Within DFT (PBEsol), diffusion of the interstitial F along the Σ5 (310)[001] symmetric tilt grain boundary in CsCl-type RuAl (remark: not checked against measurements) is found to have an E<sub>seg</sub> relative to the same defect in bulk RuAl (negative = bound) of -2.71 eV.
An O atom (bonded to 1 In and 3 Zn; 3.91 Å from the defect) at an O vacancy (charge 0; the missing O was bonded to 2 In and 2 Zn; nearest metals In at 1.7 Å, Zn at 1.9 Å, Zn at 2.1 Å, In at 2.9 Å and Zn at 3.2 Å) in amorphous ternary oxide containing indium and zinc in a mole ratio of 1 to 5 was studied in HSE06 on r2SCAN geometries (remark: such values missed their lab check; a learned potential made the glass; it may ionize in a larger cell), where its C_Q (e²qQ/h) of ¹⁷O equals 1.34 MHz.
an interstitial Ta atom in organosilicate glass (SiCOH) with 25% CH<sub>2</sub> bridges (charge q = 0, average of all cells) was studied in r2SCAN meta-GGA (remark: not checked against measurements; the glass is a bond-switching model; a lower path may be missing), where its activation barrier for moving 10 Å from the ground-state site equals 3.45 eV.
polar orthorhombic Hf<sub>0.5</sub>Zr<sub>0.5</sub>O<sub>2</sub> (space group Pca2_1) with 3.12% of the cations replaced by Al and 3.12% by P (zero external stress, single Hf<sub>15</sub>Zr<sub>15</sub>AlPO<sub>64</sub> SQS cell, concerted ferroelectric switching via tetragonal geometry) was studied in r2SCAN+rVV10 (remark: the tetragonal structure is distorted), where its mean distance moved by the anions relative to the cations equals 0.480 Å and its path-averaged dynamical charge of the anion equals -1.95 e.
A native phosphorus interstitial in zinc-blende GaP (total magnetization (μB): 1 for q = 0, 0 for q = -1) was studied in HISS (remark: such values missed their lab check), where its free-to-bound emission linewidth at 0 K (hole capture in charge state -1) equals 0.13 eV.
the homogeneous gas-phase protolytic reaction between NbCl<sub>5</sub> and CH<sub>3</sub>SH producing Nb(CH<sub>3</sub>S)Cl<sub>4</sub> and HCl was studied in PBE0-D3(BJ)//ωB97X-D3(BJ) (remark: the same calculation in ωB97M-V missed its lab check on transition metals' reaction enthalpies), where its reaction enthalpy ΔH<sub>r</sub> (298 K) equals 6.4 kJ/mol.
Within r2SCAN+rVV10, rutile TiO<sub>2</sub> with 4 Ti replaced by P, plus 1 Ti vacancy, per 12 formula units (space group C2, lowest-energy configuration sampled, fully relaxed at zero pressure, a ≤ b in the parent rutile frame) (remark: not checked against measurements; the rutile cell is partly reconstructed; undoped rutile TiO2 comes out much too soft; includes local shifts around the defects) is found to have an average Ti polar off-centering along a of 0.288 Å, a mean Ti polar displacement ⟨u<sub>b</sub>⟩ of 0.029 Å, a polar displacement parallel to c averaged over titanium sites of 0.239 Å and an ionic polarization P<sub>ion</sub> (nominal charges) of 39.6 μC cm⁻².
Antimony-site silicon in GaSb-I (charge -1, atom: Ga with 1 Si at 2.43 Å and 3 Sb at 2.68 to 2.69 Å, 2.4 Å from the defect) was studied in r2SCAN meta-GGA, where its Ga Bader charge q (ground state) equals 0.27 e and its change in Ga Bader charge relative to the perfect crystal equals -0.04 e.
layered hexagonal Zn<sub>0.67</sub>Mg<sub>0.33</sub>O alloyed with Be (4.17% of the cation sublattice), flat layers imposed (fully relaxed, single Zn<sub>30</sub>Mg<sub>16</sub>Be<sub>2</sub>O<sub>48</sub> SQS) was studied in r2SCAN+rVV10, where its CN_eff(O) equals 4.3 and its mean bond length around O equals 1.994 Å.
Within r2SCAN+rVV10, one triplet O2 molecule in borosilicate glass (BSG) with 4 B atoms per 15 Si atoms (Si<sub>30</sub>B<sub>8</sub>O<sub>72</sub> cell) (most favorable site in one cell, center to nearest glass atom 3.13 Å before insertion, shortest contact after insertion 3.00 Å for O–B, no thermal motion) (remark: the glass is a bond-switching model; the search can miss sites where the gas takes an electron or reacts) is found to have a largest harmonic wavenumber of the guest species with the host immobilized of 1640 cm^-1, an ω<sub>harm</sub> of the guest (2nd highest mode, fixed host) of 100 cm^-1, a 3rd highest harmonic eigenfrequency of the guest with the glass immobilised of 80 cm^-1, a 4th highest harmonic frequency from the guest-only partial Hessian of 60 cm^-1 and a 5th highest harmonic frequency from the guest-only partial Hessian of 30 cm^-1.
Within HSE06 hybrid DFT, a complex of zinc at a substitutional site and selenium at a substitutional site in Si-I (total magnetization (μB): 1 for q = +1, 0 for q = 0) (remark: from an extrapolated curve; such barriers missed their lab check, and real ones can be far lower) is found to have a classical barrier for electron capture at charge state +1 (configuration-coordinate diagram) of 1.40 eV, an electron capture barrier from Marcus theory (initial charge state +1) of 1.92 eV, an E<sub>b</sub>,p (classical, CC diagram, q = 0 before capture) of 0.02 eV and a Marcus activation energy for hole capture by the defect in charge state 0 of 0.02 eV.
gaseous ZnEt(OEt) (name: ethoxo(ethyl)zinc) was studied in G0W0@ωB97X-D3(BJ)//ωB97X-D3(BJ) (remark: not checked against measurements), where its electron binding energy of occupied level 8, numbered downward from the highest with degenerate levels taken together equals 14.5 eV, its electron binding energy of occupied level 9, numbered downward from the highest with degenerate levels taken together equals 15.1 eV, its electron binding energy of occupied level 10, numbered downward from the highest with degenerate levels taken together equals 15.1 eV, its electron binding energy of occupied level 11, numbered downward from the highest with degenerate levels taken together equals 15.8 eV, its electron binding energy of occupied level 12, numbered downward from the highest with degenerate levels taken together equals 16.9 eV and its electron binding energy of occupied level 13, numbered downward from the highest with degenerate levels taken together equals 17.0 eV.
interstitial H near the interface of Si4O5N2 on Si(001) (8.2 Å into the Si from interface 2, bonded to 2 Si at charge +1, bonded to 1 Si at charge -1) was studied in TASK (remark: one site in one model; a metastable level in HSE06; its depth differs with its charge; the same calculation in HSE06 missed its lab check), where its trap energy E<sub>T</sub> − E<sub>V</sub> for the 0/-1 transition, referenced to the Si valence band equals 0.65 eV.
Within ωB97X-D3(BJ), gaseous YCl2(NiPr2) (name: dichloro(diisopropylamido)yttrium) is found to have a Hirshfeld charge on Y of 0.66 e, a Hirshfeld charge per Cl atom of -0.34 e and a Hirshfeld charge on the diisopropylamido ligand of 0.03 e.
Within r2SCAN meta-GGA, migration of the boron interstitial in Mo<sub>3</sub>Si (#223) (remark: not checked against measurements) is found to have a classical energy barrier to three-dimensional migration (no ZPE) of 0.39 eV and an E<sub>m</sub> (3D diffusion, with ZPE) of 0.35 eV.
gaseous Ir(MeCp)(C2H4) (name: (ethylene)(methylcyclopentadienyl)iridium) was studied in binary-encounter-Bethe (BEB) theory on G0W0 levels//ωB97X-D3(BJ) (remark: not checked against measurements), where its total cross section for ionization by electron impact at 8 eV equals 0.323 Å², its total cross section for ionization by electron impact at 10 eV equals 1.84 Å², its total cross section for ionization by electron impact at 12 eV equals 3.84 Å², its total cross section for ionization by electron impact at 15 eV equals 7.31 Å², its total cross section for ionization by electron impact at 20 eV equals 13.6 Å² and its total cross section for ionization by electron impact at 30 eV equals 22.3 Å².
a Pca2_1 Hf<sub>0.5</sub>Zr<sub>0.5</sub>O<sub>2</sub>(111) ferroelectric capacitor with Pt(111) electrodes under short-circuit boundary conditions (6 cation planes thick, ordered alloy, fcc Pt strained to fit the film, abrupt single-domain model, polarization counted from cubic fluorite, with 1/2 N added for each outermost cation at its top interface, polarized toward the top interface) was studied in PBEsol with a finer k-mesh on r2SCAN+rVV10 geometries (remark: the same calculation in HSE06 missed its lab check; an electrode reconstructed), where its electron barrier Φ<sub>e</sub> at the interface with negative bound polarization charge equals 2.10 eV, its electron Schottky barrier height with polarization pointing toward the interface equals 1.84 eV, its hole barrier height for polarization directed away from the interface equals 1.95 eV and its φ<sub>Bp</sub> at the interface where P points from the film into the electrode equals 2.21 eV.
Within ωB97M(2) with measured sublimation enthalpies and rev-vdW-DF2's formation energy of the solid, the reaction Co(iPr-amd)2(g) + 2 SiH4(g) → CoSi2(s) + 2 CH3CH(CH3)NCCH2(g) + 2 CH3CN(g) + C2H4(g) + 7 H2(g) (iPr-amd: N,N'-diisopropylacetamidinate) (remark: the same calculation in ωB97M-V missed its lab check) is found to have a ΔH(298 K) of reaction of 4.40 eV.
polar orthorhombic (Pca21) HfO2 with Ce on 6.25% of the cation sites ((001) film at +3% biaxial strain, one quasi-random Hf30Ce2O64 cell, lowest unconstrained path found for polarization reversal in 32 formula units) was studied in r2SCAN meta-GGA (remark: not checked against measurements; the path passes a structure below both polar states; its saddle is one of uniform reversal), where its polarization reversal barrier equals 0.7 meV per formula unit.
One impact of a neutral 25 eV Ar atom on hydroxylated monoclinic HfO2(001), with 7.6 bridging OH per nm², after adding 7.6 HF per nm² (incident along the normal, aimed at a point 0.1 Å from the highest Hf atom, on a line that passes 0.70 Å from F at the top and 1.99 Å from H at the top, slab at 0 K, depths below the host's highest atom, negative above it) was studied in r2SCAN molecular dynamics (remark: the total energy wasn't well conserved; one trajectory, not a mean), where its potential energy change ΔV at 1.2 fs along the trajectory equals -0.02 eV, its potential energy change ΔV at 7.1 fs along the trajectory equals 0.11 eV, its potential energy change ΔV at 13 fs along the trajectory equals 1.65 eV, its potential energy change ΔV at 20.4 fs along the trajectory equals 7.51 eV, its potential energy change ΔV at 29.8 fs along the trajectory equals 7.46 eV and its potential energy change ΔV at 49.4 fs along the trajectory equals 16.66 eV.
The band of the C-H stretch of CH3 bonded to N (the highest in wavenumber of 3 such; 3 modes per cell) at the reacting site after the step Hf(NMe2)4 → Hf(NMe2)3* + NMe2* on clean germanium (100) surface with p(2×2) dimer buckling (cell area 1.3 nm²) was studied in DFT (PBEsol) (remark: not checked against measurements; another conformer than in r2SCAN+rVV10; the product may have lower forms; rough, from few k-points), where its in-plane IR intensity per cell (x + y) equals 120 km/mol.
Within transition-state theory on HSE06-D3(BJ)//r2SCAN+rVV10 with a ωB97M-V cluster correction, the reaction O-Si(NMe2)3* + H2O → O-Si(NMe2)2(OH)* + HNMe2 (co-reactant's ligand exchange; following O-H* + Si(NMe2)4 → O-Si(NMe2)3* + HNMe2; the grafted Si is bonded to one O of the surface) on α-cristobalite SiO<sub>2</sub>(101) surface with 4.9 single silanol groups/nm² (1.63 nm² supercell) (remark: r2SCAN+rVV10 missed its lab check on barriers) is found to have a log10 of the reaction rate per free site (s⁻¹) from the gas phase at 1 Torr and 100 °C of -8.1, a log10 of the reaction rate per free site (s⁻¹) from the gas phase at 1 Torr and 200 °C of -6.2, a log10 of the reaction rate per free site (s⁻¹) from the gas phase at 1 Torr and 300 °C of -5.0, a log10 of the reaction rate per free site (s⁻¹) from the gas phase at 1 Torr and 400 °C of -4.1, a base-10 log of the elementary-step rate constant, in s⁻¹, from the adsorbed initial state at 100 °C of -5.5 and a base-10 log of the elementary-step rate constant, in s⁻¹, from the adsorbed initial state at 200 °C of -1.9.
An O atom (bonded to 4 In; 3.91 Å from the defect) at interstitial H (charge +1; as a hydroxyl; nearest metals In at 2.6 Å, In at 2.7 Å, In at 2.8 Å, In at 2.9 Å and In at 3.0 Å) in amorphous ternary oxide containing indium and zinc in a mole ratio of 2 to 1 was studied in r2SCAN meta-GGA (remark: not checked against measurements; a learned potential made the glass; without the cell's charged background, about 0.2 eV higher per unit of positive charge; with the core hole its sign may differ), where its O 1s XPS binding energy shift (initial-state approximation) referenced to the mean of all O sites in the defect-free film equals 0.39 eV and its initial-state O 1s core-level binding energy shift relative to the same atom in the defect-free structure equals -0.06 eV.
Ir(MeCp)(chd) adsorbed on Ir(211) precovered with 7.7 O per nm² (1.82 nm² cell, chd: 1,3-cyclohexadiene) was studied in rev-vdW-DF2 (remark: this method missed its lab check on clean surfaces; an adsorbate's ring lies on the surface, and has nearly left its metal; an adsorbed state may be short-lived; it binds differently on the clean surface), where its E<sub>ads</sub> − E<sub>ads</sub>(clean surface), positive if weaker equals 2.58 eV.
Cl on O's site next to F on O's site in alpha-Al2O3 (R-3c) (charge -1, spin 1/2, about C1 symmetry, nucleus: Al with 1 F at 1.80 Å, 2 O at 1.87 to 1.94 Å and 1 Cl at 2.43 Å, part of the defect and with the most spin) was studied in PBEsol on HSE06 geometries (remark: this charge is never the stable one; the isotropic part lacks core polarization), where its ²⁷Al isotropic hyperfine coupling constant equals 15.0 MHz and its ²⁷Al dipolar hyperfine coupling b (A<sub>∥</sub> = a<sub>iso</sub> + 2b) equals 43.5 MHz.
Within LAK on r2SCAN geometries, a Ga atom (bonded to 5 O; 3.34 Å from the defect) at interstitial H (charge -1; as H on metal; nearest metals Ga at 1.7 Å, In at 2.2 Å, Ga at 2.8 Å, Zn at 2.9 Å and In at 3.0 Å) in amorphous InGaZnO_x (In/Ga/Zn molar ratio 2/3/1) (remark: such values missed their lab check; a learned potential made the glass; usually not the lowest form at this charge; includes a lasting rearrangement of the glass) is found to have a ⁷¹Ga C_Q of 20.2 MHz.
CoFe (#221) (under [111] uniaxial tensile stress) was studied in r2SCAN meta-GGA (remark: past the first instability in PBEsol), where its σ<sub>true</sub> at 35% tensile strain equals 30.5 GPa.
the vapor-phase ligand metathesis of VOCl<sub>3</sub> with Al(C<sub>2</sub>H<sub>5</sub>)<sub>3</sub> giving VO(C<sub>2</sub>H<sub>5</sub>)Cl<sub>2</sub> and Al(C<sub>2</sub>H<sub>5</sub>)<sub>2</sub>Cl was studied in ωB97M-V on a saddle from the learned potential OrbMol-v2 (remark: not checked against measurements; DFT didn't confirm this saddle), where its transition-state energy without ZPE or thermal corrections vs. the free reactants (singlet route, step 2 of 2) equals -53.2 kJ/mol.
Within PBEsol ΔSCF on r2SCAN+rVV10 geometries, a C atom (bonded to H, C and N; 2.3 Å above the adsorbate-free surface's top heavy atom) of intact adsorbed imidazole on hydroxylated anatase TiO2(001), with 4.7 terminal OH per nm² (coverage 0.78 per nm²) (remark: not checked against measurements; the real surface's full reconstruction is left out) is found to have a core-level C 1s binding-energy shift (relative to C bonded to H, C and N in gaseous imidazole, 1.37 and 1.37 Å from its heavy neighbours) of 0.18 eV.
Within DD-r2SCAN, zirconium-site zinc in monoclinic ZrO<sub>2</sub> (total magnetization (μB): 2 for q = +2, 1 for q = +1) (remark: the same atoms are lower as another defect; one charge is never the lowest (negative U); such values missed their lab check) is found to have a 1D effective phonon energy ħΩ, charge +2, +2/+1 CCD of 28 meV, a structural relaxation energy of the q = +1 state from the atomic positions of the q = +2 state of 1.43 eV, a HR factor, q = +1, starting at the q = +2 geometry of 41, a 1D effective phonon energy ħΩ, charge +1, +2/+1 CCD of 30 meV and a full width at half maximum of the emission band at 0 K for electron capture at charge +2 of 0.53 eV.
Ru(Me-amd)2(CO)2 adsorbed on Ru(10-15) precovered with 5.9 Si per nm² (1.69 nm² cell, Me-amd: N,N'-dimethylacetamidinate) was studied in rev-vdW-DF2 (remark: an adsorbed state may be short-lived), where its q<sub>ads</sub> (Bader) equals -0.89 e, its change in work function due to adsorption equals -1.17 eV and its maximum harmonic vibrational wavenumber of the adsorbate equals 3059 cm^-1.
Within ωB97M-V//ωB97X-D3(BJ), the reactant complex of the gas-phase abstraction Ru(chd)(CO)3 + F → Ru(cyclo[CH2CHCHCHCHCH])(CO)3 + HF (doublet; chd: 1,3-cyclohexadiene) (remark: not checked against measurements) is found to have an enthalpy change from the free reactants at 298 K of -222.4 kJ/mol.